Simulation summary

crystal & symmetry & theory & result \\
\hline
Nb₄Ba₄O₁₁ & No. 123 & DFT (r2SCAN) & logarithmic average phonon frequency ω_log in r2SCAN 34.6 meV; r2SCAN-calculated λ × mean-squared phonon energy 380 meV² \\
La4Ni3Sn4 & R3 & DFT (r2SCAN) & logarithmic average phonon frequency ω_log in r2SCAN 6.8 meV; intrinsic London penetration depth calculated with r²SCAN 144 nm; ξ_clean (r²SCAN) 38 nm; r2SCAN superconducting gap anisotropy on the Fermi surface 20 %; r2SCAN-calculated λ × mean-squared phonon energy 84 meV² \\
In₅CoEr & No. 123 & DFT (r2SCAN) & logarithmic average phonon frequency ω_log in r2SCAN 12.3 meV; r2SCAN-calculated λ × mean-squared phonon energy 43 meV² \\
Ru₂TaTi & No. 225 & DFT (r2SCAN) & logarithmic average phonon frequency ω_log in r2SCAN 17.0 meV; intrinsic London penetration depth calculated with r²SCAN 53 nm; ξ_clean (r²SCAN) 51 nm; r2SCAN superconducting gap anisotropy on the Fermi surface 58 %; r2SCAN-calculated λ × mean-squared phonon energy 267 meV² \\
Tc₂ThSi₂ & No. 139 & DFT (r2SCAN) & logarithmic average phonon frequency ω_log in r2SCAN 12.4 meV; intrinsic London penetration depth calculated with r²SCAN 59 nm; ξ_clean (r²SCAN) 62 nm; r2SCAN superconducting gap anisotropy on the Fermi surface 71 %; r2SCAN-calculated λ × mean-squared phonon energy 275 meV² \\